Simulation summary

We ran RPBE ΔSCF on r²SCAN+rVV10 geometries on a surface Mo atom (bonded to H, O and 10 Mo; 1.1 Å below the adsorbate-free surface's top heavy atom) beside reacted GeH4 (split into GeH3 (on Mo) and H (on Mo)) on O-covered Mo(110) (0.50 ML, threefold sites, 2×1) (adsorbed at a surface density of 0.89 × 10¹⁴ per cm²) (remark: its lab check passed, but had no case like this; other products may be lower) and found that its Mo 3d5/2 core-level binding energy (CLBE, Fermi-level reference, aligned to one measured peak) is 228.06 eV and its Mo 3d5/2 relative binding energy (substrate line set to zero) is 0.16 eV.